DFT results

According to HSE06 on r2SCAN+rVV10 geometries, rock salt AlN with Er on 25% of the cation sites (stress-free, one quasi-random Al36Er12N48 cell) (remark: this method missed its lab check; 4f levels left out) has a calculated bandgap energy (counting any defect levels) of 3.16 eV.
At the r2SCAN+rVV10 level, a top Co atom (originally bonded to 5 Cl) carrying 1 CH3 (the surface has 1 Cl fewer) on CoCl2(10-14) surface (lateral cell area of 1.49 nm²) (remark: another spin state is close in energy) shows a Bader charge on Co of 1.17 e, a total ligand charge from Bader analysis of -0.44 e, a Δz of the Co atom (positive outward) of 0.02 Å, a shortest bond length between the Co atom and the surface of 2.34 Å and a number of bonds still linking the Co atom to the surface of 3.
At the a mean-field microkinetic model on optB88-vdW//rev-vdW-DF2 (worse than guessing on published processes) level, thermal atomic layer deposition of iridium on Ir(211) from sequential pulses of (MeCp)Ir(cod), O2 and H2 (doses: 10 Pa for 2 s then 100 Pa for 10 s then 100 Pa for 10 s, with 5 s purges, cod: 1,5-cyclooctadiene) (remark: this model missed its lab check; every site acts as a step edge in the model; the precursor already loosens a ligand as it lands; the model has no sink for the precursor's carbon, so any that stays limits growth; etching; that may be false, as this functional puts deposition too far uphill; the outcome rests on a by-product's vapour pressure, which is very unsure; etching may be this functional's error) shows a net Ir atom uptake per ALD cycle at 400 °C of -0.69 atoms/nm².
At the optB88-vdW//rev-vdW-DF2 level, the RhCl(CO)2* fragmentation step giving RhCl(CO)* + CO* on a RhAl(110) slab with an Al/Rh mixed termination (remark: this method puts whole depositions too far uphill) shows a ΔE of reaction with adsorbates at infinite separation of -0.70 eV.
According to ωB97M-V//r2SCAN+rVV10, SiF4 on dehydrated amorphous SiO2 with strained, exposed Si and 1.4 free OH/nm² (coverage 0.69 per nm², reacted: split into SiF3 (on O) and F (on Si), 1 Si-F bond opened) (remark: the same calculation in r2SCAN+rVV10 missed its lab check; one small patch, and a learned potential made the glass; the surface is metastable, as it has a lower form; other products may be lower) has a reactive adsorption energy from the gas (negative if exothermic) of -3.32 eV.
At the r2SCAN molecular dynamics level, one impact of a neutral 25 eV Ar atom on (2×1)-reconstructed silicon (100) surface with one chlorine atom bonded to each dimer atom (incident along the normal, aimed at a point 0.1 Å from the middle of the widest gap between the top atoms, on a line that passes 1.90 Å from Si 1.2 Å below the top and 0.15 Å from Si 2.5 Å below the top, slab at 0 K, depths below the host's highest atom, negative above it) (remark: one trajectory, not a mean) shows a slab kinetic energy at 37.3 fs of 0.35 eV, a slab kinetic energy at 43.4 fs of 0.42 eV, a slab kinetic energy at 56.9 fs of 4.85 eV, a slab kinetic energy at 102.7 fs of 7.47 eV, a slab kinetic energy at 268.3 fs of 6.95 eV and a slab kinetic energy at 388 fs of 3.52 eV.
According to r2SCAN on PBEsol geometries, Ar on Mo's site at the 1/2⟨111⟩ screw dislocation in Mo in Im-3m (Burgers vector 1/2⟨111⟩, line along ⟨111⟩, one defect per 8.1 Å of line) (remark: this method missed its lab check in other metals) has an E_b to the dislocation, positive if attractive of 1.61 eV.
According to PBEsol on HSE06 geometries, interstitial N in wurtzite GaN in P63mc (charge 0, spin 1/2, about Cs symmetry, nucleus: Ga with 4 N at 1.92 to 1.95 Å, 4.56 Å from the atom with the most spin, mean of 2 alike) has an e²qQ/h for ⁶⁹Ga of 5.13 MHz and an integrated spin magnetization in the atom's Voronoi volume of 0.002 electrons.
According to ωB97M-V//ωB97X-D3(BJ), bond cleavage in gaseous PtCl2(CO)⁻ yielding PtCl(CO)⁻ and a neutral Cl atom (remark: not checked against measurements) has a dissociation energy at 0 K of 2.25 eV.
According to r2SCAN with semicore states, an O atom (bonded to 2 Ga at 1.76 to 1.80 Å) in amorphous Ga-Zn oxide (Ga:Zn = 2:1) (defect-free, quenched sample 1) (remark: such values missed their lab check; a learned potential made the glass) has a nuclear quadrupole coupling constant C_Q of ¹⁷O of 4.92 MHz.
At the r2SCAN+rVV10 level, InMe3 adsorbed on a free sheet of graphene (molecular adsorbate, areal density 0.77 nm⁻²) shows a net charge of the adsorbed species by Bader partitioning of 0.00 e and a work function change upon adsorption of 0.15 eV.
According to rev-vdW-DF2, Ni(CH3C(O)CC(CH3)O)(acac) adsorbed on Al/Ni-terminated NiAl(110) (acac: acetylacetonate) has a shortest bond between an Ni atom of the adsorbate and an Ni atom of the surface of 2.38 Å, a d_min(Ni–Al), adsorbate Ni to surface Al of 2.40 Å, a d_min(O–Al), adsorbate O to surface Al of 1.85 Å, a d_min(C–Ni), adsorbate C to surface Ni of 1.99 Å, a length of the longest C-C bond within the adsorbed species of 1.51 Å and a longest Ni–O bond in the adsorbed species of 2.15 Å.
At the r2SCAN+rVV10 with HSE06 band edges level, Si on O's site in α-SnO in P4/nmm (with the pure elements as reservoirs) (remark: an unsure finite-size correction; not checked against measurements) shows an energy of defect formation with the Fermi level at the gap centre of 6.81 eV and a lowest-formation-energy charge state at midgap of 0.00 e.
According to r2SCAN on r2SCAN+rVV10 geometries, an unsupported (110) thin film of polar orthorhombic HfO2 (space group Pmn21) with a thickness of 5 metal-atom layers (indexing cell 3.4 × 5.1 × 3.8 Å, biaxial strain: -1.5%, adsorbates: none) (remark: not checked against measurements) has a γ_surf (mean of both faces, relative to the equally strained crystal) of 1.31 J m⁻², an energy with respect to strain-free monoclinic bulk (P21/c) of 516.6 meV per cation, a parent-crystal energy at the film's strain, referenced to the bulk monoclinic P21/c phase at zero strain of 145.9 meV per cation and an absolute vacuum-level difference between the two surfaces of 0.00 eV.
At the r2SCAN-D4//ωB97X-D3(BJ) level, gas-phase ligand exchange between TaBr5 and Si2H6 to form TaHBr4 and SiH3SiH2Br (remark: not checked against measurements) shows a ΔH‡(298 K) relative to separated reactants on the singlet surface of 71.1 kJ mol⁻¹.
At the HSE06 on r2SCAN geometries level, an H atom (neighbours Zn at 1.73 Å (which has 4 O), Ga at 1.74 Å (4 O); nearest O at 2.52 and 2.57 Å) at an O vacancy holding one H (charge -1; as H on metal; the missing O was bonded to 2 In, 1 Ga and 1 Zn; nearest metals Zn at 1.8 Å, In at 1.8 Å, Zn at 2.5 Å, In at 2.7 Å and In at 3.5 Å) in non-crystalline In–Ga–Zn oxide with [In]:[Ga]:[Zn] = 4:1:1 (remark: such values missed their lab check, which had only other elements; a learned potential made the glass; it may ionize in a larger cell; metals trap two of the electrons, and in HSE06 such forms are almost never as stable as charge +1) shows a ²H NMR quadrupolar coupling parameter C_Q of 0.054 MHz and a quadrupole asymmetry parameter η of 0.31.